Calculated properties

| Formula | Symmetry | System | Functional | Remark | EA [eV] |
|---|---|---|---|---|---|
| (112̄0) ordered Sc₀.₅In₀.₅N surface | P3m1 | 5.3 Å thick film | DFT-r2SCAN | - | 3.5 |
| ScPS₄ | - | Sn at the Sc position in a sheet, 1 of 6 replaced | DFT-HSE06 | doubtful | 5.4 |